OH-terminated m-HfO2(-111) (terminal OH: 2.3 nm⁻², bridging OH: 2.3 nm⁻²), Cl atom (in Cl3Ge; bonded to Ge, and to Hf of the surface; one of 2 alike) of reacted GeCl4 (split into Cl3Ge (on Hf and O) and Cl (on Hf)), surface concentration Γ = 0.76 nm⁻²; r2SCAN on r2SCAN+rVV10 geometries (remark: other products may be lower); Bader charge of Cl (ground state): -0.59 e; Bader charge of Cl (with the core hole, counting its charge): 0.06 e; adsorbate's gain of Bader electrons with the core hole (which overstates the charge transfer): 0.26; range of the initial-state Cl 2p3/2 shifts over the like atoms (highest less lowest): 0.30 eV
α-cristobalite SiO2 (101) with silanol number α_OH = 4.9 nm⁻² (single silanols), Cl atom (in Cl2H2O2V; bonded to V) of the adsorbed product of the step O-VOCl2* + H2O → O-VCl2(OH)2* (earlier: VOCl3 binds at O-H and loses Cl as HCl), surface concentration Γ = 0.61 nm⁻²; r2SCAN on r2SCAN+rVV10 geometries (remark: the product may have lower forms); Bader charge of Cl (ground state): -0.38 e; Bader charge of Cl (with the core hole, counting its charge): 0.16 e; adsorbate's gain of Bader electrons with the core hole (which overstates the charge transfer): 0.23
fluorinated hexagonal (wurtzite) ZnO(10-10) with a surface F density of 11.9 nm⁻², Cl atom (bonded to 2 Zn of the surface) of reacted SiH2Cl2 (split into ClFH2Si (with F from the slab, with no bond to the surface) and Cl (on Zn)), surface concentration Γ = 0.75 nm⁻²; r2SCAN on r2SCAN+rVV10 geometries (remark: the surface is metastable, as it has a lower form; other products may be lower); Bader charge of Cl (ground state): -0.59 e; Bader charge of Cl (with the core hole, counting its charge): 0.08 e; adsorbate's gain of Bader electrons with the core hole (which overstates the charge transfer): 0.31